Simulation summary

r²SCAN gives a single B atom inserted into amorphous WN (mean over cells, at the most stable site) (remark: a most stable site has a host atom moved to another place, and a lower one may have been missed; a learned potential made the glass) a distance from B to the nearest host atom of 1.65 Å and a coordination number of B of 6.7.